{"compound": "Ir1 La1 Lu5 Se2", "space_group": "Amm2", "method": "PET-MAD-S 1.6 (machine-learned potential)", "remark": "doubtful: it relaxed to a cell whose proportions differ from the given one's by over 8%", "frequency of the lowest Γ-point optical mode (negative values denote imaginary frequencies) [cm-1]": -56.37}
{"compound": "Bi1 Pt16 Zr1", "space_group": "C2/m", "method": "GFN1-xTB (tight binding)", "frequency of the lowest Γ-point optical mode (negative values denote imaginary frequencies) [cm-1]": 40.18}
{"compound": "C3H9In", "space_group": "P42/n", "system": "at 3 GPa", "method": "HSE06+D3(BJ)", "frequency of the lowest Γ-point optical mode (negative values denote imaginary frequencies) [cm-1]": -127.8}
{"compound": "Al1 B1 Ga4 P6", "space_group": "P3m1", "method": "DFT-PBEsol", "frequency of the lowest Γ-point optical mode (negative values denote imaginary frequencies) [cm-1]": 53.88}
{"compound": "F4 H2 Sr1", "space_group": "Fddd", "method": "PET-MAD-S 1.6 (machine-learned potential)", "frequency of the lowest Γ-point optical mode (negative values denote imaginary frequencies) [cm-1]": 53.66}
{"compound": "Ag1 Ni2 Sn2", "space_group": "P3m1", "method": "PET-OMat-S (machine-learned potential)", "frequency of the lowest Γ-point optical mode (negative values denote imaginary frequencies) [cm-1]": 86.50}
{"compound": "SrPtCu4", "space_group": "P-6m2", "method": "SevenNet-l3i5 (machine-learned potential)", "frequency of the lowest Γ-point optical mode (negative values denote imaginary frequencies) [cm-1]": 74.00}
{"compound": "C₄H₅BrN₂O", "space_group": "P-1", "system": "at a pressure of 2 GPa", "method": "PET-MAD-S 1.6+D3(BJ) (machine-learned potential)", "frequency of the lowest Γ-point optical mode (negative values denote imaginary frequencies) [cm-1]": 51.60}
{"compound": "Na2UO4", "space_group": "Pbam", "system": "+1.5% shear strain between [100] and [010]", "method": "DFT-r2SCAN", "frequency of the lowest Γ-point optical mode (negative values denote imaginary frequencies) [cm-1]": 57.83, "average ε∞": 3.578, "directionally averaged long-wavelength refractive index": 1.891}
{"compound": "Co3 Cu1 Ni2 Ta2", "space_group": "Cmmm", "method": "DFT-HSE06", "frequency of the lowest Γ-point optical mode (negative values denote imaginary frequencies) [cm-1]": 122.6}
{"compound": "Ca1 N5 Zr4", "space_group": "I4/m", "method": "PET-OMat-S (machine-learned potential)", "frequency of the lowest Γ-point optical mode (negative values denote imaginary frequencies) [cm-1]": 149.0}
{"compound": "C₂₈H₁₆S₂", "space_group": "P2₁/c", "system": "at a pressure of 6 GPa", "method": "PET-OMAD-S+D3(BJ) (machine-learned potential)", "frequency of the lowest Γ-point optical mode (negative values denote imaginary frequencies) [cm-1]": 39.37}